tetragonal LaIrGe [I4_1md]
functional: GGA-PBEsol
remark: doubtful: it includes the strain energy of another functional's geometry
formation energy: -0.71 eV/atom

rhombohedral BiSb3S3Te3 [R3m]
functional: r2SCAN+D4
remark: doubtful: it includes the strain energy of another functional's geometry
formation energy: -0.20 eV/atom

rhombohedral GdGa3B3 [R3m]
functional: GGA-PBEsol
formation energy: 0.16 eV/atom

tetragonal LaAuAl3 [I4mm]
functional: RPBE
remark: doubtful: it includes the strain energy of another functional's geometry
formation energy: -0.66 eV/atom

cubic Cs3LuBr6 [Fm-3m]
functional: r2SCAN meta-GGA
formation energy: -2.18 eV/atom

CsLaAu4O8 [I-4]
functional: GGA-PBEsol
formation energy: -1.05 eV/atom

hexagonal ordered Sn0.5Ge0.5 [P6_3mc]
functional: GGA-PBE
formation energy: 0.04 eV/atom

PbSnAs2 [R3m]
functional: DFT-LDA
remark: doubtful: it includes the strain energy of another functional's geometry
formation energy: 0.10 eV/atom